Q: What does r2SCAN give for MnNi4Pd [F-43m]?
A: The volume per atom is 12.0 Å³/atom.